Calculated properties

According to DFT (LDA), GaInNSb (space group P3m1) has a DOS near E_F (about ±0.4 eV) of 0.281 states/eV per atom.

According to rSCAN, Ir₂AgCuAl₁₂ (space group P3m1) (at 20 GPa) has a DOS near E_F (about ±0.4 eV) of 0.277 states/eV per atom.

According to TPSS, C₅Si₇ (space group P3m1) (+5.4% shear, axes [11̄00] and [0001]) has a DOS near E_F (about ±0.4 eV) of 0.178 states/eV per atom.

According to DFT-PBE, Mg₂HgCo₃O₆ (space group P3m1) has a DOS near E_F (about ±0.4 eV) of 0.573 states/eV per atom, a spin polarisation in the vicinity of the Fermi level of -59.97 % and a maximum local spin moment of 2.667 μ_B.

At the PBE+D3(BJ) level, TiMo₂ReS₈ (space group P3m1) (biaxial ε_∥ = +3%, (0001) plane) (remark: doubtful) shows a DOS near E_F (about ±0.4 eV) of 0.294 states/eV per atom and a spin polarisation in the vicinity of the Fermi level of 6.55 %.

According to DFT-PBE, TiWAlC (space group P6̄m2) (P6̄m2-type order, 0% pairs of dissimilar atoms) has a DOS near E_F (about ±0.4 eV) of 0.411 states/eV per atom.

According to DFT-PBE, Ti₄Hf₄CN₇ (space group Amm2) (using the Ti₄V₄CN₇ cell parameters) has a DOS near E_F (about ±0.4 eV) of 0.270 states/eV per atom.

According to PBEsol+D3(BJ), Bi (space group C2/m) has a DOS near E_F (about ±0.4 eV) of 0.543 states/eV per atom.